Calculated properties

Pd (Fm-3m), +3.6% uniaxial strain along [110] by LDA (VWN) -> density of states within about 0.2 eV of the Fermi level 2.198 states/eV per atom, mean Fermi velocity 2.972 10⁵ m/s, Drude plasma energy (mean over directions) 7.374 eV, resistivity times mean free path, ρλ (mean over directions) 4.070 10⁻¹⁶ Ω m² [measured: unstrained Pd (Fm-3m): plasma energy 5.67 eV (from infrared Drude fit, optical)]
In₃P₂As (#164), [0001] axis strained uniaxially by -0.5% by MS-B86bl -> density of states within about 0.2 eV of the Fermi level 0.455 states/eV per atom